Within HSE06, RbCrS2 [R3m] (+1% biaxial strain in the (10-10) plane) is found to have a lowest q = 0 optical phonon frequency ν_opt (minus sign if imaginary) of 79.48 1/cm. D019 Fe3Ga (uniaxial [0001] strain of +1.6%) was studied in PBEsol, where its lowest q = 0 optical phonon frequency ν_opt (minus sign if imaginary) equals 139.6 1/cm. Within r2SCAN, MgHg2SSe2 [Cmc21] is found to have a lowest q = 0 optical phonon frequency ν_opt (minus sign if imaginary) of 22.60 1/cm, a lattice thermal conductivity at 300 K, averaged over x, y and z of 0.657 W m-1 K-1 and an isotropic average of the lattice thermal conductivity tensor at 300 K in the absence of isotopic disorder of 0.662 W m-1 K-1. α-silver gallate (uniaxial [11-20] strain of -1%) was studied in HSE06, where its lowest q = 0 optical phonon frequency ν_opt (minus sign if imaginary) equals 80.59 1/cm. Au5Ni [P4/mmm] (in the Pt5Ni lattice) was studied in PBEsol, where its lowest q = 0 optical phonon frequency ν_opt (minus sign if imaginary) equals 58.17 1/cm. Within r2SCAN, KNa2POS3 [Cm] (+1.5% (001) biaxial strain) is found to have a lowest q = 0 optical phonon frequency ν_opt (minus sign if imaginary) of 75.03 1/cm, a mean high-frequency relative permittivity of 3.198 and a long-wavelength index of refraction (isotropic average) of 1.788. NbIrPb [F-43m] was studied in r2SCAN, where its lowest q = 0 optical phonon frequency ν_opt (minus sign if imaginary) equals 156.8 1/cm. Within PET-OMat-S (machine-learned potential), NbNi2Cu [P4/mmm] is found to have a lowest q = 0 optical phonon frequency ν_opt (minus sign if imaginary) of -109.3 1/cm. Ga3P2As [P3m1] was studied in PBEsol, where its lowest q = 0 optical phonon frequency ν_opt (minus sign if imaginary) equals 62.63 1/cm, its lattice thermal conductivity at 300 K, averaged over x, y and z equals 38.21 W m-1 K-1, its lattice thermal conductivity perpendicular to the c axis at 300 K equals 41.40 W m-1 K-1, its lattice thermal conductivity κL along c at 300 K equals 31.82 W m-1 K-1 and its isotropic average of the lattice thermal conductivity tensor at 300 K in the absence of isotopic disorder equals 39.56 W m-1 K-1. Within MACE-MPA-0 (machine-learned potential), KBaRu2O6 [Pmmm] is found to have a lowest q = 0 optical phonon frequency ν_opt (minus sign if imaginary) of 111.2 1/cm. Na2CaMgAs2 [P-4m2] was studied in PET-OMat-S (machine-learned potential), where its lowest q = 0 optical phonon frequency ν_opt (minus sign if imaginary) equals 18.35 1/cm. Within HSE06, Pb2CuO2F2 [I4/mmm] (on the lattice of Ba2CuO2F2) is found to have a lowest q = 0 optical phonon frequency ν_opt (minus sign if imaginary) of -104.3 1/cm. CdSnTeO6 [P312] was studied in r2SCAN, where its lowest q = 0 optical phonon frequency ν_opt (minus sign if imaginary) equals 112.0 1/cm, its mean high-frequency relative permittivity equals 3.838, its long-wavelength index of refraction (isotropic average) equals 1.959 and its birefringence (ne − no) equals -0.145. K4H2ClBr [P2/m] (-1.5% biaxial strain in the (001) plane) was studied in PBEsol+D3, where its lowest q = 0 optical phonon frequency ν_opt (minus sign if imaginary) equals 53.16 1/cm. Ta4CoSi [I422] (uniaxially strained by +1.6% along [110], zero transverse strain) was studied in HSE06, where its lowest q = 0 optical phonon frequency ν_opt (minus sign if imaginary) equals 81.75 1/cm. NaScW2O8 [I-4] was studied in HSE06, where its lowest q = 0 optical phonon frequency ν_opt (minus sign if imaginary) equals 84.21 1/cm. CaYIr4 [F-43m] was studied in HSE06, where its lowest q = 0 optical phonon frequency ν_opt (minus sign if imaginary) equals 22.34 1/cm. Within PBEsol, Al4SnSiS2 [I-4] is found to have a lowest q = 0 optical phonon frequency ν_opt (minus sign if imaginary) of 82.34 1/cm. Within CHGNet 0.3.0 (machine-learned potential), ZrNiAl-type LaPdSn is found to have a lowest q = 0 optical phonon frequency ν_opt (minus sign if imaginary) of 20.50 1/cm. Within PBEsol, In2B2AsSb3 [P-4m2] is found to have a lowest q = 0 optical phonon frequency ν_opt (minus sign if imaginary) of 21.83 1/cm. BaNb2O6 [C2/m] (-2.4% uniaxial strain along [001]) was studied in SevenNet-l3i5 (machine-learned potential), where its lowest q = 0 optical phonon frequency ν_opt (minus sign if imaginary) equals 75.57 1/cm. Within r2SCAN, SnGeO4 [Pmmm] (uniaxial [100] strain of +4.5%) is found to have a lowest q = 0 optical phonon frequency ν_opt (minus sign if imaginary) of 96.90 1/cm. Nb3CN2 [Amm2] was studied in MACE-MPA-0 (machine-learned potential), where its lowest q = 0 optical phonon frequency ν_opt (minus sign if imaginary) equals 117.0 1/cm. RhO2F6 [P-1] (at 8 gigapascals) was studied in rVV10, where its lowest q = 0 optical phonon frequency ν_opt (minus sign if imaginary) equals 131.6 1/cm. Within HSEsol, Hf2Ti2C [P-3m1] (in the Hf2Ti2O lattice) is found to have a lowest q = 0 optical phonon frequency ν_opt (minus sign if imaginary) of 90.58 1/cm. tetragonal calcium tungsten oxide (uniaxial [001] strain of +2%) was studied in PBEsol, where its lowest q = 0 optical phonon frequency ν_opt (minus sign if imaginary) equals 72.60 1/cm, its mean high-frequency relative permittivity equals 3.887, its long-wavelength index of refraction (isotropic average) equals 1.972 and its birefringence (ne − no) equals 0.023. In the lab, unstrained CaWO4 (scheelite, I41/a) shows an electronic permittivity of 3.65 (in the basal plane), a refractive index of 1.93 (single crystal, at 589 nm, mean of the principal indices) and a size of the birefringence of 0.016 (single crystal, at 589 nm). half-Heusler GdPdSb was studied in PET-OMat-S (machine-learned potential), where its lowest q = 0 optical phonon frequency ν_opt (minus sign if imaginary) equals 128.5 1/cm. Within PET-OMAD-S (machine-learned potential), In2Au3Sb5 [R3m] is found to have a lowest q = 0 optical phonon frequency ν_opt (minus sign if imaginary) of 12.59 1/cm. Within PBEsol, PdSi2 [I4/mcm] (in the CoSi2 lattice) is found to have a lowest q = 0 optical phonon frequency ν_opt (minus sign if imaginary) of -75.06 1/cm. VPd5Zn [P4/mmm] was studied in PET-OMat-S (machine-learned potential), where its lowest q = 0 optical phonon frequency ν_opt (minus sign if imaginary) equals 93.38 1/cm. BeZn4S3Te2 [R3m] (-1% (10-10) biaxial strain) was studied in r2SCAN, where its lowest q = 0 optical phonon frequency ν_opt (minus sign if imaginary) equals 34.33 1/cm. Mg3Cu2In [P4/mmm] (-1.5% (001) biaxial strain) was studied in HSE06 (remark: doubtful: this method may have relaxed the cell to another structure than the given one), where its lowest q = 0 optical phonon frequency ν_opt (minus sign if imaginary) equals 65.73 1/cm.